DFT results

Compound, System, Method, Remark, Result, experiment
In0.5625Al0.4375As/GaAs0.25P0.0625Sb0.6875 on InP(001), -, HSE06+SOC, -, Ec(second layer) - Ec(first layer) 0.159 eV; Ev(first layer) - Ev(second layer) -0.779 eV; calculated band gap Eg of the first layer 1.293 eV; calculated band gap Eg of the second layer 0.673 eV, -
BeO(11-20)/TaC(100) stack, -, r2SCAN+rVV10, this method missed its lab check, bulk static εzz of the film material (z along the film normal) 6.71; bulk ε∞ of the film material along the surface normal 2.95, -
Ca2Ta2O7(100)/hexagonal CdSe(11-20) stack, -, r2SCAN+rVV10, -, ideal work of separation 0.84 J m-2; shortest interfacial contact distance 2.26 Å; interfacial dipole shift 0.14 eV, -
Zr0.7Tb0.3O1.13N0.48/GaN stack, -, r2SCAN meta-GGA, a learned potential made the glass, dielectric layer mass density 6.150 g cm⁻³; insulator's high-frequency relative permittivity ε∞ 5.237, -
MoNi3 on InAlP2(001), -, r2SCAN meta-GGA, -, interfacial energy 0.09 J m-2, -
Pmmn Ag3Sn(100) on F-43m AlP(110), -, r2SCAN+rVV10, this method failed a lab check: work of separation, ideal work of separation 0.89 J m-2, -
β-Al0.25In0.5Ga1.25O3/β-(InxGa1−x)2O3 (x = 0.125) on a (−201) β-Al0.25In0.5Ga1.25O3 substrate, -, a dielectric-dependent hybrid+SOC, -, Ec(second layer) - Ec(first layer) -0.136 eV; calculated band gap Eg of the first layer 4.548 eV; calculated band gap Eg of the second layer 4.600 eV, -
CoAl in contact with 6H-SiC(000-1), -, r2SCAN meta-GGA, -, interfacial energy 1.74 J m-2, -
Cu3NbS4(110)/Na2O(110) stack, -, r2SCAN+rVV10, -, ideal work of separation 0.98 J m-2; shortest interfacial contact distance 1.83 Å; interfacial dipole shift 3.32 eV, -
Ag3Si–ZrO2 interface, -, r2SCAN with HSE06 band edges, a learned potential made the glass; doubtful, p-type Schottky barrier height 3.828 eV, -
TiRu in contact with BeTe(110), -, r2SCAN meta-GGA, -, interfacial energy 1.40 J m-2, -
ScGa in contact with AlGaN2(0001), -, r2SCAN meta-GGA, -, interfacial energy -0.13 J m-2, -
ScAu in contact with 3C-SiC(001), -, r2SCAN meta-GGA, -, interfacial energy 1.56 J m-2, -
Be in contact with GaAs(001), -, r2SCAN with HSE06 band edges, this method failed a lab check: a barrier's change between two contacts on one III–V crystal; this method failed a lab check: a barrier's change between two nitrides or other such compounds on Si or Ge, n-type Schottky barrier height 0.53 eV; p-type Schottky barrier height 0.70 eV, Be on GaAs: Schottky barrier for electrons = 0.82 eV (n-type)
"crystalline Hf3MoC4–Al2O3 interface, with 2 O/nm² at the interface", -, r2SCAN with HSE06 band edges, a learned potential made the glass; doubtful, p-type Schottky barrier height 2.953 eV, -
Sc3CoC4 in contact with SiGe(001), -, r2SCAN with HSE06 band edges, this method failed its lab check, n-type Schottky barrier height 0.42 eV; p-type Schottky barrier height 0.61 eV, -
S in place of Ge at the interface of NiGe(101) on Ge(111), 1.79×10¹⁴ per cm², r2SCAN meta-GGA, an idealized interface; this method failed its lab check, "E_rel of an interstitial in bulk Ge vs. the main interface site 2.83 eV; relative energy E_rel on an interior Ge lattice site (main interface site taken as zero) 2.93 eV; energy at the substitutional site in the sixth Ge atomic layer relative to the main interface site 2.90 eV; E(Ge site, 3rd atomic layer of Ge) − E(main interface site) 2.36 eV; energy with respect to the main interfacial site when replacing Ge in the first atomic layer of germanium 1.92 eV; relative total energy with the impurity replacing an interfacial Ge atom, main interface site as zero 0.57 eV", -
film of ScPt3(111) on SrMg2N2(0001), -, r2SCAN+rVV10 with HSE06 band edges, this method failed a lab check: a barrier's change between two metals on one substrate, n-type Schottky barrier height 1.90 eV; p-type Schottky barrier height 1.05 eV, -
Cu(Cd) alloy at 700 K, -, r2SCAN meta-GGA, -, free energy of solute segregation to grain boundaries -0.491 eV; minimum segregation energy -0.812 eV; change in crystal volume due to one solute atom 8.484 Å³, -
crystalline NbYN2–Al2O3 interface, -, r2SCAN meta-GGA, a learned potential made the glass, work function of the metal surface exposed by separating the interface 2.414 eV; unrelaxed work of separation 1.722 J m-2, -
HfS2(0001)/Ba4Sb2O(001) stack, -, r2SCAN+rVV10, -, ideal work of separation 0.56 J m-2; shortest interfacial contact distance 3.08 Å; interfacial dipole shift 1.51 eV, -
Hf(0001)/single-layer MoSSe (S side down), -, r2SCAN+rVV10 with HSE06 band edges, "this method failed a lab check: a barrier's change between two contacts, against spectra", n-type Schottky barrier height 0.801 eV; p-type Schottky barrier height 1.146 eV, -
Pb(111) on Pt2Si(100) (ThH2 structure), -, r2SCAN+rVV10, -, ideal work of separation 1.77 J m-2; work of adhesion Wad (at most 2γ_metal) 0.93 J m-2; contact angle θ 0 °; metal–substrate distance 2.42 Å, -
MoC(11-20)/CaNb2O6(100) stack, -, r2SCAN+rVV10, this method failed a lab check: work of separation, ideal work of separation 1.33 J m-2, -
SiC2N4(100)/MgO(100) interface, -, r2SCAN+rVV10 with HSE06 band edges, -, Ev(film) - Ev(substrate) 0.81 eV; Ec(film) - Ec(substrate) -0.32 eV, -
MgS1−xTex (x = 0.625)/AlSb on a (110) AlSb substrate, -, HSE06+SOC, -, Ev(first layer) - Ev(second layer) -1.464 eV; calculated band gap Eg of the first layer 2.745 eV; calculated band gap Eg of the second layer 1.543 eV, -
Ge/Si0.90625Sn0.09375 on Si0.25Ge0.75(110), -, HSE06+SOC, -, Ec(second layer) - Ec(first layer) -0.334 eV; Ev(first layer) - Ev(second layer) 0.542 eV; calculated band gap Eg of the first layer 0.646 eV; calculated band gap Eg of the second layer 0.854 eV, -
Sn(100) on SiC(110) (zinc blende structure), -, r2SCAN+rVV10 with HSE06 band edges, -, n-type Schottky barrier height 0.49 eV, -
V3Pd in contact with AlSb(001), -, r2SCAN meta-GGA, -, interfacial energy 0.83 J m-2, -
β-W(100)/ferroelectric orthorhombic HfO2(100) stack, -, r2SCAN+rVV10, -, shortest interfacial contact distance 2.00 Å; interfacial dipole shift 1.06 eV, -
AgInS2(101)/AgInSe2(101) interface, -, r2SCAN+rVV10, not checked against measurements, Ev(film) - Ev(substrate) -0.27 eV; Ec(film) - Ec(substrate) 0.18 eV, -
Y3Ge5 on H-terminated diamond(111), -, r2SCAN meta-GGA, -, interfacial energy 0.53 J m-2, -